Computed values

crystal, space group, system, method, remark, result
InBi, "P4/nmm, No. 129", +0.5% biaxial strain in the (001) plane, GGA-PBE, "doubtful: the k-mesh, or the interpolation on it, may be too coarse", avg. Fermi velocity vF 6.193 10⁵ m/s
BaGe, "Cmcm, No. 63", on the lattice of BaPb, GGA-PBEsol, doubtful, avg. Fermi velocity vF 4.566 10⁵ m/s
B2 AlRh, -, on the lattice of MnRh, r2SCAN+rVV10, doubtful, avg. Fermi velocity vF 5.304 10⁵ m/s
AgCuF2, "P4/mmm, No. 123", -, PBE+D3(BJ), -, avg. Fermi velocity vF 1.743 10⁵ m/s
1T-PtSe2, "P-3m1, No. 164", -, PBE+D3(BJ), doubtful, avg. Fermi velocity vF 4.348 10⁵ m/s
L12 AuCu3, -, -1.6% biaxial strain in the (001) plane, BLYP, doubtful, avg. Fermi velocity vF 8.832 10⁵ m/s
GaSi2, "P-3m1, No. 164", on the lattice of GaAl2, WC, doubtful, avg. Fermi velocity vF 11.77 10⁵ m/s
HfMoN2, "P-6m2, No. 187", -, r²SCAN, doubtful, avg. Fermi velocity vF 2.721 10⁵ m/s
AuGaTe2, "P3m1, No. 156", -2% biaxial strain in the (0001) plane, optB88-vdW, doubtful, avg. Fermi velocity vF 3.420 10⁵ m/s
L12 Ni3Si, -, on the lattice of Ni3Ge, r²SCAN, -, avg. Fermi velocity vF 1.703 10⁵ m/s; largest local magnetic moment (spin contribution) 0.041 Bohr magnetons
L12 Ni3Ge, -, on the lattice of Ni3Si, r²SCAN, -, avg. Fermi velocity vF 1.796 10⁵ m/s; largest local magnetic moment (spin contribution) 0.033 Bohr magnetons
B2 CoAl, -, -, WC+SOC, doubtful, avg. Fermi velocity vF 3.071 10⁵ m/s
RuPt2Ni, P4/mmm, -2.4% uniaxial strain along [110], GGA-PBE, doubtful, avg. Fermi velocity vF 2.670 10⁵ m/s
MnFeNi, "Imm2, No. 44", -, TPSS, doubtful, avg. Fermi velocity vF 2.187 10⁵ m/s
dhcp Al, -, -, revPBE+D3(BJ), doubtful, avg. Fermi velocity vF 12.80 10⁵ m/s
Ag2CuSn, "P3m1, No. 156", -, LDA, doubtful, avg. Fermi velocity vF 9.675 10⁵ m/s
CuSiSb2, "P4/mmm, No. 123", at 6 GPa, GGA-PBE, doubtful, avg. Fermi velocity vF 10.45 10⁵ m/s
Zr3Al, "Pm-3m, No. 221", -, revPBE, doubtful, avg. Fermi velocity vF 3.177 10⁵ m/s
AgIn2N, "P4/mmm, No. 123", -, LDA, doubtful, avg. Fermi velocity vF 3.903 10⁵ m/s
InAl2, "I4/mmm, No. 139", at 12 GPa, GGA-PBE, doubtful, avg. Fermi velocity vF 11.76 10⁵ m/s
rock-salt TmP, -, -, r²SCAN, -, avg. Fermi velocity vF 1.157 10⁵ m/s; spin polarization near EF -91.57 %; largest local magnetic moment (spin contribution) 1.667 Bohr magnetons
RuRh, R-3m, -0.75% biaxial strain in the (11-20) plane, GGA-PBE, -, avg. Fermi velocity vF 5.968 10⁵ m/s; strain energy 3.209 meV/atom; avg. in-plane stress (+ = tension) -4.810 GPa
MnPd, "P-6m2, No. 187", -, GGA-PBEsol, not the ground state; doubtful, avg. Fermi velocity vF 4.967 10⁵ m/s
Nb3Sn, "Pm-3m, No. 221", -, rSCAN, doubtful, avg. Fermi velocity vF 3.033 10⁵ m/s